Computed values

Calculations on diffusive transport of ruthenium along the Cu(111)/TiN(111) coincidence interface (TiN terminated by Ti) (4:3 lattice match, 30° rotation, strains of -2.4% and -2.4% in TiN) with RPBE (remark: the same calculation in r2SCAN missed its lab check; an idealized interface) yield an energy of substitutional Ru relative to the lowest-energy Ru configuration there of 0.00 eV and an energy of the Ru_Cu–V_Cu pair relative to the most stable Ru state there of 0.92 eV.

With harmonic transition-state theory on rev-vdW-DF2, we obtain for the reaction Zr(cyclo[CCHCHCHCH])Cl3* → ZrCl3* + cyclo[CCHCHCHCH]* on Al-terminated D023-ZrAl3(110) (remark: this method missed its lab check on barriers) a log10 k_f(200 °C) in s⁻¹ of -1.0, a log10 k_f(300 °C) in s⁻¹ of 1.7, a log10 k_f(400 °C) in s⁻¹ of 3.6 and a log10 of the reverse rate constant in s⁻¹ at 300 °C, per site at unit coverages of 8.8.

Calculations on an interstitial Fe atom in alpha-aluminum(III) oxide in R-3c (charge +2, atom: Al with 6 O at 1.83 to 1.98 Å and 1 Fe at 2.22 Å, 2.2 Å from the defect) with HSE06 ΔSCF on r2SCAN geometries (remark: such values missed their lab check, which had only other elements; the ground state's spin is unsure) yield a ΔBE(Al 2p) vs. defect-free bulk of 0.89 eV.

With r2SCAN ΔSCF on HSE06 geometries, we obtain for an O atom (bonded to 1 H at 0.98 Å and 1 Si at 1.66 Å with an angle of 115°; bonded to the added H; 0.4 Å into the amorphous InGaZnO4 from the interface) at an O vacancy with added 2 H (charge +4; 0.2 Å into the amorphous SiO2 from the interface) in a stack of atomistic model 2 of the all-amorphous SiO2-on-InGaZnO4 stack (remark: atoms' shifts narrowly missed their lab check; one small model of the interface; atoms move off their sites; the passivant doesn't stay bonded at the defect) a defect-induced shift in the O 1s binding energy of the same atom of 3.19 eV.